Calculated properties

Calculations on the yttrium iridium carbide Y3IrC4 (#12) with DFT (r2SCAN) yield a unscreened plasma energy of free electrons of 2.92 eV, a least unscreened plasma energy over polarisations of 2.01 eV, a lowest plasmon of 14.82 eV, a plasmonic quality −ε1/ε2 at 633 nm of 0.13, a sunlight absorbed by an opaque piece of 50 % and a daylight through a 10 nm film of 37 %.
Calculations on CaPd4Al6 intermetallic (#187) with DFT (r2SCAN) yield a reflectance (450 nm) of 52 %, a reflectance (550 nm) of 65 %, a reflectance (633 nm) of 72 % and a reflectance (650 nm) of 73 %.
With DFT (r2SCAN), we obtain for Y2Ir2In intermetallic (#71) a resistivity times mean free path along worst axis of 25.3 ×10⁻¹⁶ Ω m².
Calculations on Sc4Ag3 intermetallic (#139) with DFT (r2SCAN) yield a colour CIELAB (L*) of 75, a colour CIELAB (a*) of -2, a colour CIELAB (b*) of 1 and a colour CIELAB (C*) of 2.
Calculations on C12H13N3O (#2) with r²SCAN+rVV10 yield an electrons per atom (filled shells, N 2p) of 3.5 and a band centre from the valence band top (filled shells, N 2p) of -5.20 eV.
Calculations on MgFe4P12 (Im-3) with DFT (r2SCAN) yield an absorption of a small sphere in water (400 to 700 nm) of 4.5 μm²/μm³ and an absorption of a small sphere in water (700 to 1350 nm) of 2.5 μm²/μm³.
Calculations on AuZn3Ga intermetallic (#4) with DFT (r2SCAN) yield an electrons per atom (filled shells, Au 5d) of 9.7, a band centre from the Fermi level (filled shells, Au 5d) of -5.50 eV, an electrons per atom (filled shells, Zn 3d) of 10, a band centre from the Fermi level (filled shells, Zn 3d) of -7.96 eV, an electrons per atom (filled shells, Ga 4s) of 1.6 and a band centre from the Fermi level (filled shells, Ga 4s) of -6.64 eV.
Calculations on Y3Mg9Rh2 intermetallic (#71) with DFT (r2SCAN) yield a volume of 23 Å³ per atom.
Calculations on NbPd9Bi2 intermetallic (#123) with DFT (r2SCAN) yield a states at the Fermi level of 0.56 per eV per atom.
Calculations on LaCo3Cu2 intermetallic (#191) with r²SCAN + spin-orbit coupling yield an orbital moments (spins along c, Co) of 0.072 μB and an orbital moments (spins along a, Co) of 0.067 μB.
Calculations on the magnesium zinc tin oxide Mg30ZnSnO32 (#123) with DFT (r2SCAN) yield an electrons per atom (filled shells, Zn 3d) of 9.9, a band centre from the valence band top (filled shells, Zn 3d) of -7.04 eV, an electrons per atom (filled shells, Sn 5s) of 1.7, a band centre from the valence band top (filled shells, Sn 5s) of -4.78 eV, an electrons per atom (filled shells, Sn 5p) of 1.1 and a band centre from the valence band top (filled shells, Sn 5p) of -6.69 eV.
Calculations on Np(PO4)F (P21/c) with DFT (r2SCAN) yield an electron density of states mass of 12 m_e, an effective density of conduction states at 300 K of 1.1e+21 per cm³, a distance to the next conduction band of its spin of 0.00 eV, a hole mass of 28 m_e, a hole density of states mass of 14 m_e and an effective density of valence states at 300 K of 1.3e+21 per cm³.
With DFT (r2SCAN), we obtain for HfTi2Pd4As4 (Pm) a field gradient Vzz (Hf) of -8.43 ×10²¹ V/m², a field gradient's asymmetry (Hf) of 0.27, a quadrupole coupling size (Hf) of 687 MHz and a highest NQR line (Hf) of 146 MHz.
With DFT (r2SCAN), we obtain for La2Pd3Al intermetallic (#194) an electrons per atom (filled shells, Al 3p) of 2.1 and a band centre from the Fermi level (filled shells, Al 3p) of -2.58 eV.
Calculations on Li3PO4 (#62) with DFT (r2SCAN) yield a field gradient Vzz (P) of 0.157 ×10²¹ V/m² and a field gradient's asymmetry (P) of 0.89.
With r²SCAN+U, we obtain for the zinc aluminum chromium oxide Zn2Al3CrO8 (#166) an electron mass (in the ab plane) of 1.7 m_e and an electron mass (along c) of 1.2 m_e.
With r²SCAN+U, we obtain for the strontium yttrium chromium oxide SrYCr2O8 (#22) a field gradient Vzz (Sr) of -0.73 ×10²¹ V/m², a field gradient's asymmetry (Sr) of 0.73, a quadrupole coupling size (Sr) of 5.41 MHz, a highest NQR line (Sr) of 0.861 MHz, a field gradient Vzz (Y) of 4.84 ×10²¹ V/m² and a field gradient's asymmetry (Y) of 0.03.
With DFT (r2SCAN), we obtain for ZrIrGa2 intermetallic (#63) an elastic constant (C11) of 257 GPa, an elastic constant (C12) of 113 GPa, an elastic constant (C13) of 152 GPa, an elastic constant (C22) of 296 GPa, an elastic constant (C23) of 98.2 GPa and an elastic constant (C33) of 195 GPa.
Calculations on C7H10FO7PS (#2) with r²SCAN+rVV10 shifted to the HSE06 gap yield an onset of direct absorption at 1 per μm of 5.43 eV, a computed onset above band gap of 0.01 eV, an onset of direct absorption at 10 per μm of 5.48 eV, a direct absorption at 589 nm of 0.00 per μm and an efficiency of an ideal solar cell 0.5 μm thick by direct absorption of 0.0 %.
With DFT (r2SCAN), we obtain for KBaHg4 intermetallic (#44) an absorption of a small sphere in water (400 to 700 nm) of 21 μm²/μm³ and an absorption of a small sphere in water (700 to 1350 nm) of 10 μm²/μm³.
Calculations on Na3Rh2VSe6 (C2/m) with DFT (r2SCAN) yield an effective density of valence states at 300 K of 7.5e+19 per cm³, a distance to the next valence band of its spin of 0.13 eV and a distance to the valence top of the other spin of 0.17 eV.
Calculations on the silver fluoride Ag5F8 (#12) with DFT (r2SCAN) yield a magnetisation of 0.058 T and a spin polarisation at Fermi level of -100 %.
Calculations on Cd3(BO3)2 (#2) with hybrid DFT (HSE06) yield a computed band gap of 3.4 eV.
Calculations on the titanium vanadium silicide Ti2V3Si4 (#14) with DFT (r2SCAN) yield a formation energy of -0.8 eV per atom.
Calculations on ZrRu6Ga5 intermetallic (#65) with DFT (r2SCAN) yield a states at the Fermi level of 0.78 per eV per atom.
With r²SCAN+U, we obtain for NiMnF6 (R-3) a bulk modulus of 40 GPa.
With hybrid DFT (HSE06), we obtain for NaHg2TcO4 (I-4m2) a computed band gap of 2.0 eV.
Calculations on Sr2RhPt3Bi4 intermetallic (#115) with r²SCAN+rVV10 yield a width of hyperbolic range of 0.00 eV and a mean interband ε2 from 800 to 2500 nm of 28.
Calculations on CoRu2Ga3 (P4/mmm) with DFT (r2SCAN) yield an elastic constant (C11) of 297 GPa, an elastic constant (C12) of 145 GPa, an elastic constant (C13) of 151 GPa, an elastic constant (C33) of 316 GPa, an elastic constant (C44) of 115 GPa and an elastic constant (C66) of 123 GPa.
With DFT (r2SCAN), we obtain for SrGaSn3 intermetallic (#12) a reflectance (450 nm) of 64 %, a reflectance (550 nm) of 65 %, a reflectance (633 nm) of 65 % and a reflectance (650 nm) of 66 %.
With DFT (r2SCAN), we obtain for Ca2Pd4GeAs3 (#115) a quadrupole coupling size (Ge) of 49.3 MHz and a highest NQR line (Ge) of 8.21 MHz.
Calculations on MgWNi14 intermetallic (#123) with DFT (r2SCAN) yield a volume of 11 Å³ per atom.